| crystal | space group | system | functional | remark | near-Fermi-level density of states (DOS, window half-width ≈ 0.4 eV) [states/eV per atom] |
|---|---|---|---|---|---|
| Cu4GaGe | C2/m | - | r2SCAN | - | 0.218 |
| niobium gallium carbide MAX phase | - | Bi(Nb) defect, substitution level 1/16 | PBEsol | - | 0.426 |
| tetragonal Pd2Ni2GeTi | P4mm | - | r2SCAN | doubtful: the average over energy may be far from the value at the Fermi level itself, and can even change the other way | 0.529 |
| hexagonal tantalum(IV) selenide | P-6m2 | Pd(Ta) defect (site 1 of 3), substitution level 1/16 | optB86b-vdW | doubtful: the cells may differ in a second way, such as a distortion that only some of them made, so their differences needn't come from the stated change | 0.554 |
| Y8Ge3PS4 | R-3m | neutral P interstitial, 32-atom cell | PBEsol | - | 0.266 |
| rhombohedral intermetallic Mg3Y2Cu | R-3m | Lu(Y) defect, substitution level 1/8 | HISS | - | 0.623 |
| rhombohedral intermetallic La3Ag2Al7 | R-3m | Al(Ag)^0 defect, simulation box of 48 atoms | HSE06 | - | 0.304 |
| monoclinic Ta2W2S7Se | Cm | - | LDA | - | 0.306 |
| rhombohedral intermetallic PdCu6 | R-3m | - | r2SCAN | - | 0.289 |
| TiNi2Al | P63/mmc | neutral Ti vacancy, 32-atom cell | r2SCAN+rVV10 | - | 0.683 |
| Zr3MoC2N2 | P1 | neutral Zr-on-Mo antisite, 32-atom cell | r2SCAN | - | 0.272 |
| cubic intermetallic MgRh2 | Fd-3m | Pb(Mg) defect, 25% Pb-doped | TPSS | - | 0.906 |
| V5Se4 | I4/m | Cu substituting for V (7-fold site), 1 in 15 | HSE06 | - | 0.397 |
| Ta2MoSi2C5 | P3m1 | neutral Si vacancy (site 2 of 2), 40-atom cell | HISS | - | 0.334 |
| hexagonal Hf4InGeN2 | P-6m2 | Va(In)^0 defect, simulation box of 32 atoms | LDA | - | 0.435 |
| hexagonal intermetallic Ca3CoIn3Sn2 | P-62m | Mg(Sn) defect, substitution level 1/6 | LDA | - | 0.590 |